Computed values

rutile TiO2 supercell (8 formula units) containing 1 oxygen vacancy and 2 Al substituting for Ti, lowest arrangement found, (110) film clamped to the lattice of MoO2, space group P1 by r²SCAN+rVV10 (remark: not checked against measurements; the film keeps a shear from its dopants' order) => εin-plane imposed through the basal lattice constant (tensile strain positive) 6.94 %, imposed in-plane lattice strain via the c-axis length (+ = tensile) -5.85 %